First-principles data

At the PET-OMat-S (machine-learned potential) level, Pt7Li [Fm-3m] shows a longitudinal acoustic velocity (polycrystalline average) of 3.997 km s⁻¹, a polycrystalline shear wave velocity of 1.926 km s⁻¹ and a θ_D from elastic constants of 260.7 K.
At the PBEsol level, RuWO5 [Amm2] ([010]–[001] shear strain: +1.12%) shows an average DOS within approximately ±0.2 eV of the Fermi level of 0.245 states/eV per atom, an E(ε) − E(0) of 0.155 meV atom⁻¹ and a shearing stress (τ) of 0.339 GPa.